Si-Si bond breaking in SiHF-Si by F⁻/NH4⁺ in water, edge site, ten-atom Si cage with H termination, (100)-face cluster model, associative mechanism, 3 additional explicit waters, preformed etchant complex at 1 mol/L by LC-ωPBE-D3(BJ)/SMD//B3LYP-D4 (remark: this method missed its lab check; in ωB97M-V/SMD it lies below a neighboring minimum, so is no barrier from that side) -> Gibbs energy of the third activated complex (Si-O bond forming) minus the summed Gibbs energies of the individual reactants at 25 °C 79.5 kJ/mol
the aqueous cleavage of the Si-Ge bond of SiH(OH)2-GeH3 (a cluster model of SiGe) by HF2⁻ with NH4⁺, 3 further explicit waters, etchant at 1 mol/L, its parts already together, associative path by ωB97M-V/SMD//B3LYP-D4 (remark: this method missed its lab check; in ωB97M-V/SMD it lies below a neighboring minimum, so is no barrier from that side) -> Gibbs free energy change at 25 °C from the isolated reactants to the third transition state (transfer of hydrogen) 20.3 kJ/mol
aqueous cleavage of the Si-Si bond of Si(OH)-Si at a corner of a ten-atom cage cut from silicon and capped with H, as on a (111) face (a cluster model of silicon) by water (helped by H3PO4), associative attack at 1 molar etchant, with 3 more water molecules included explicitly by ωB97M-V/C-PCM//B3LYP-D4 (remark: this method missed its lab check; in ωB97M-V/SMD it lies below a neighboring minimum, so is no barrier from that side) -> Gibbs energy ΔG of transition state 3 (involving 2 hydrogen transfers) at 25 °C referenced to the reactants at infinite separation 101.9 kJ/mol
reaction of the F⁻ anion with the silicon nitride model compound Si(NH2)2(OH)-NHSiH3 to break the Si–N bond under aqueous conditions, with 1 more explicit water and 1 M etchant, adduct-forming associative path by DLPNO-CCSD(T)/CBS//B3LYP-D4 plus ωB97M-V/SMD solvation (remark: this method missed its lab check; in ωB97M-V/SMD it lies below a neighboring minimum, so is no barrier from that side; with so few waters the separated reactants lie too high, so the etchant seems too reactive) -> Gibbs energy of the third activated complex (breaking of the Si-N bond and transfer of H) minus that of the separated reactants at 25 °C 45.2 kJ/mol
aqueous-phase acidic hydrolysis of the silicon–nitrogen bond by H3O⁺ in silicon nitride modeled as the SiF3-NHSiH3 cluster, associative attack at 1 molar etchant, with 4 more water molecules included explicitly by r²SCAN-D4/SMD//B3LYP-D4 (remark: this method missed its lab check; no saddle was found, so a constrained structure stands in for it; probably too high, as the hydronium must stay beside the bond) -> free energy of the third transition state (Si-N bond breaking) with respect to the isolated reactants at 25 °C 3.3 kJ/mol
water-induced Si–N bond scission in aqueous SiF3-N(CH3)2 (a molecular model of SiCN), 3 additional explicit water molecules, pure water, associative mechanism by LC-ωPBE-D3(BJ)/SMD//B3LYP-D4 (remark: this method missed its lab check; in ωB97M-V/SMD it lies below a neighboring minimum, so is no barrier from that side) -> Gibbs energy ΔG of transition state 3 (involving 2 hydrogen transfers) at 25 °C referenced to the reactants at infinite separation 20.5 kJ/mol
cleavage of the Ge–O bond in GeH3-OH by aqueous HF, associative attack at 1 molar etchant, with 3 more water molecules included explicitly by ωB97M-V/SMD//B3LYP-D4 (remark: this method missed its lab check; no saddle was found, so a constrained structure stands in for it) -> free energy of the third transition state (Ge-O bond breaking) with respect to the isolated reactants at 25 °C 13.8 kJ/mol
hydrolytic Si–N scission mediated by aqueous H3PO4 in a Si(NH2)3-NHSiH3 cluster representing silicon nitride, associative attack at 1 molar etchant, with 3 more water molecules included explicitly by r²SCAN-D4/SMD//B3LYP-D4 (remark: this method missed its lab check; in ωB97M-V/SMD it lies below a neighboring minimum, so is no barrier from that side) -> Gibbs free energy change at 25 °C from the isolated reactants to the third transition state (transfer of hydrogen) -57.7 kJ/mol
the aqueous cleavage of the Si-O bond of Si(OSiH3)F2-OSiH3 (a cluster model of SiO2) by HF2⁻, 2 further explicit waters, etchant at 1 mol/L, associative path by PBE0-D3(BJ)/SMD//B3LYP-D4 (remark: this method missed its lab check; in ωB97M-V/SMD it lies below a neighboring minimum, so is no barrier from that side) -> Gibbs free energy change at 25 °C from the isolated reactants to the third transition state (transfer of hydrogen) 26.6 kJ/mol
H3PO4-induced Si–O bond scission in Si(CH3)F2–OSiH3 (low-k OSG cluster model) in water, associative attack at 1 molar etchant, with 3 more water molecules included explicitly by ωB97M-V/C-PCM//B3LYP-D4 (remark: this method missed its lab check; in ωB97M-V/SMD it lies below a neighboring minimum, so is no barrier from that side) -> free energy of the third transition state (Si-O bond breaking) with respect to the isolated reactants at 25 °C 62.9 kJ/mol
Si-N bond-breaking reaction in wet etching of silicon nitride (modeled as a Si(NHSiH3)F2-NHSiH3 cluster) by aqueous OH⁻ with N(CH3)4⁺, associative mechanism, 3 additional explicit waters, preformed etchant complex at 1 mol/L by ωB97M-V/C-PCM//B3LYP-D4 (remark: this method missed its lab check; in ωB97M-V/SMD it lies below a neighboring minimum, so is no barrier from that side) -> Gibbs energy of the third activated complex (breaking of the Si-N bond and transfer of H) minus that of the separated reactants at 25 °C -14.7 kJ/mol
hydrolytic Si–N scission mediated by aqueous NH3 in a SiH(OH)2-NHSiH3 cluster representing silicon nitride, associative attack at 1 molar etchant, with 3 more water molecules included explicitly by LC-ωPBE-D3(BJ)/SMD//B3LYP-D4 (remark: this method missed its lab check; in ωB97M-V/SMD it lies below a neighboring minimum, so is no barrier from that side) -> free energy of the third transition state (Si-N bond breaking) with respect to the isolated reactants at 25 °C 23.9 kJ/mol